Calculated properties

AgMgP2O7 (space group C2, no. 5) / DFT (r2SCAN) / shear modulus: 55.4 GPa / Young's modulus: 143 GPa / Poisson ratio: 0.29 / density: 4.05 g/cm³ / hydrostatic bulk modulus: 108 GPa / universal anisotropy index: 0.80
Sr3Cu2In4 (space group C2/m) / DFT (r2SCAN) / unscreened plasma energy of free electrons: 3.27 eV / least unscreened plasma energy over polarisations: 2.33 eV / lowest plasmon: 10.86 eV / plasmonic quality −ε1/ε2 at 633 nm: 0.63 / sunlight absorbed by an opaque piece: 41 % / daylight through a 10 nm film: 34 %
LaRhSn (space group C2/m, no. 12) / DFT (r2SCAN) / field gradient Vzz (La): 4.59 ×10²¹ V/m² / field gradient's asymmetry (La): 1 / quadrupole coupling size (La): 22.9 MHz / highest NQR line (La): 4.37 MHz / field gradient Vzz (Rh): 20.0 ×10²¹ V/m² / field gradient's asymmetry (Rh): 0.24
CsTl2TeSe (space group P2_1/m, no. 11) / r2SCAN+rVV10 / interband ε2 (0.5 eV): 0.69 / interband ε2 (0.75 eV): 0.93 / interband ε2 (1 eV): 0.62 / interband ε2 (1.25 eV): 1.9 / interband ε2 (1.5 eV): 3.5 / interband ε2 (2 eV): 5.0
AcMg6In2 (space group P4/mmm, no. 123) / DFT (r2SCAN) / colour CIELAB (L*): 88 / colour CIELAB (a*): 1 / colour CIELAB (b*): -1 / colour CIELAB (C*): 2
SrCaAgSi3 (space group Fmmm) / DFT (r2SCAN) / mean Bader basin volume (Sr): 18.8 Å³ / mean Bader basin volume (Ca): 15.0 Å³ / mean Bader basin volume (Ag): 26.5 Å³ / mean Bader basin volume (Si): 25.4 Å³
Au4GaAl (space group P4/mmm, no. 123) / DFT (r2SCAN) / nearest neighbours (Au–Au): 2.72 Å / nearest neighbours (Au–Al): 2.76 Å / nearest neighbours (Au–Ga): 2.79 Å
CuNiIO6 (space group P4_2nm, no. 102) / DFT (r2SCAN) / electrons per atom (filled shells, Cu 3d): 8.9 / band centre from the Fermi level (filled shells, Cu 3d): -3.56 eV / electrons per atom (filled shells, Ni 3d): 8.1 / band centre from the Fermi level (filled shells, Ni 3d): -1.89 eV / electrons per atom (filled shells, I 5p): 1.5 / band centre from the Fermi level (filled shells, I 5p): -7.33 eV
Ti3IrSe8 (space group R-3m, no. 166) / r2SCAN+rVV10 / interband ε2 (0.5 eV): 3.9 / interband ε2 (0.75 eV): 7.9 / interband ε2 (1 eV): 14 / interband ε2 (1.25 eV): 11 / interband ε2 (1.5 eV): 8.9 / interband ε2 (2 eV): 12
Na5OsO4N (space group Cmcm, no. 63) / hybrid DFT (HSE06) / calculated band gap: 2.49 eV
La4Sb2O (space group I4/mmm, no. 139) / r2SCAN+rVV10 / mean Bader charge (La): 1.30 e / mean Bader charge (Sb): -1.89 e / mean Bader charge (O): -1.42 e
La2Ru2Si2B (space group C2/m, no. 12) / DFT (r2SCAN) / absorption of a small sphere in water (400 to 700 nm): 13 μm²/μm³ / absorption of a small sphere in water (700 to 1350 nm): 5.9 μm²/μm³
SrAgBiSe3 (space group P2_1/m, no. 11) / r2SCAN + spin-orbit coupling / valence spin splitting: 0.00 meV / valence spin splitting coefficient α: 0.00 eV Å / conduction spin splitting: 0.00 meV / conduction spin splitting coefficient α: 0.00 eV Å
Ta2ZnC (space group P6_3/mmc, no. 194) / DFT (r2SCAN) (remark: metallic, and in good metals electrons carry most of the heat) / bulk over shear modulus: 1.79 / longitudinal sound speed: 5.17 km/s / transverse sound speed: 2.92 km/s / mean sound speed: 3.25 km/s / Debye temperature: 400 K / minimum lattice thermal conductivity: 1.0 W/(m K)
Ba5In2Sb6 (space group Pbam, no. 55), Sb-121 Mossbauer data / r2SCAN+rVV10 / mean isomer shift against InSb: 0.38 mm/s
MgZrBi (space group P4/nmm, no. 129) / DFT (r2SCAN) / permittivity at 633 nm (ε1): 19 / permittivity at 633 nm (ε2): 18
HgCdIn2I4 (space group C2/m) / r2SCAN+rVV10 / hole mass (along b): 0.34 m_e / hole mass (at 6° from the normal to the bc plane): 0.39 m_e / hole mass (at 6° from c): 1.9 m_e
PrAuSb2 (space group P4/nmm, no. 129) / r2SCAN+rVV10 / states at the Fermi level per eV per atom of its element (Pr 5d): 0.25 / states at the Fermi level per eV per atom of its element (Au 5d): 0.073 / states at the Fermi level per eV per atom of its element (Sb 5s): 0.030 / states at the Fermi level per eV per atom of its element (Sb 5p): 0.35
Hf3Zn2Al4 (space group C2/m, no. 12) / DFT (r2SCAN) / states at the Fermi level per eV per atom of its element (Hf 5d): 0.55 / states at the Fermi level per eV per atom of its element (Zn 3d): 0.013 / states at the Fermi level per eV per atom of its element (Al 3p): 0.099
BaFePu2N4 (space group Cmcm, no. 63) / DFT (r2SCAN) / site moments (Fe): -3.08 μB / site moments (Pu): 3.67 μB
KLuO2 (space group R-3m, no. 166) / DFT (r2SCAN) / mean Bader charge (K): 0.81 e / mean Bader charge (Lu): 2.14 e / mean Bader charge (O): -1.47 e
Zr2MoIn (space group P4/mmm, no. 123) / DFT (r2SCAN) / colour CIELAB (L*): 77 / colour CIELAB (a*): 2 / colour CIELAB (b*): -6 / colour CIELAB (C*): 7
C16H6O8Pb2 (space group C2/m, no. 12) / r2SCAN+rVV10 / hole mass (at 2° from the normal to the ab plane): 0.54 m_e / hole mass (at 2° from a): 4.7 m_e
InNbS2 (space group P6_3/mmc, no. 194) / DFT (r2SCAN) / field gradient Vzz (In): 8.23 ×10²¹ V/m² / field gradient's asymmetry (In): 0.00 / quadrupole coupling size (In): 154 MHz / highest NQR line (In): 25.6 MHz / field gradient Vzz (Nb): -3.51 ×10²¹ V/m² / field gradient's asymmetry (Nb): 0.00